Q: What does DFT (PBEsol) give for Ca$_6$BiSiN$_2$ [No. 225]?
A: The incompressibility is 61 GPa.